Computed values

Si36N22C28H54 model of a-SiCN:H at 39 at% H, reaction Si-H + H2O → Si-OH + H2 of one molecule with one Si-H bond, cleavage of one 1.49 Å bond chosen for a low-lying transition state, between an attacked Si bonded to 1 H, 2 N and 1 C and a leaving H bonded to 1 Si; r²SCAN on r²SCAN+rVV10 geometries (remark: not checked against measurements; the glass is a bond-switching model); pre-reaction complex (PRC) formation energy from the free gas molecule and the empty glass host -0.27 eV